Crystal & Symmetry & System & Method & Result \\
\hline
orthorhombic Mg4CdSe5 & Cmc21 & - & DFT (r2SCAN) & bulk modulus B 50 GPa \\
K2Pb2Ge2O7 & P-3 & (0001) surface & r2SCAN+rVV10 & ionization potential (IP) 4.84 eV \\
Ruddlesden-Popper Sr3Fe2O6 & I4/mmm & - & r2SCAN+U & mass per unit volume 5.14 g cm⁻³; energy above the lowest-energy combination of other phases -19 meV/atom \\
rhombohedral CaPb3Te4 & R-3m & temperature: 600, bands: hse06, carriers: holes, doping: 19 & strained cells' levels (r2SCAN, without spin-orbit coupling) & deformation potential E_def of the valence band 2.7 eV \\
monoclinic Na3Sr2Cl7 & Cm & no spin & r2SCAN+rVV10 & mass per unit volume 2.79 g cm⁻³; energy of cohesion 3.89 eV/atom \\
ScRhTe & F-43m & - & r2SCAN+rVV10 & BTE-calculated LTC along the a axis at 300 K using r2SCAN 14.41 W/(m·K); phonon thermal conductivity along b at 300 K from r²SCAN Boltzmann transport calculations 14.41 W/(m·K); lattice thermal conductivity along [001] at 300 K obtained by solving the BTE with r2SCAN force constants 14.41 W/(m·K); phonon mean free path at which the normalized cumulative κ_L reaches 0.5 (BTE with r2SCAN, T = 300 K) 53.1 nm; direction-averaged phonon thermal conductivity of the isotopically pure crystal at 300 K from the Boltzmann transport equation with r2SCAN 14.71 W/(m·K); Γ_4ph/Γ_total of heat-carrying phonons at 300 K (r2SCAN, BTE) 5.0 % \\
CoNi2B & Pnma & - & DFT (r2SCAN) & formation energy -0.16 eV/atom \\
cubic FeN (iron mononitride) & F-43m & - & DFT (r2SCAN) & maximum atomic magnetic moment μ_max 3.18 μ_B; net magnetization 0.00 T; energy advantage of parallel spin alignment over the best alternative arrangement -261 meV per magnetic atom \\
Tm2RuZn3 & R-3m & - & anisotropic Eliashberg theory in r2SCAN & anisotropic Migdal–Eliashberg critical temperature T_c calculated with r²SCAN 0.4 K \\
trigonal TaNb3Te8 & P-3m1 & no spin & vdW-DF3-opt2 & formation energy -0.39 eV/atom \\
orthorhombic Ho3NTe3 & Pnma & - & r2SCAN with the gap of HSE06, with independent particles & 193 nm k value of the film 2.09; optical constant n of the film at a wavelength of 193 nm 2.00 \\
MgHgSi2P4 & I-4 & - & r2SCANh & cell volume per atom 20.9 Å3/atom \\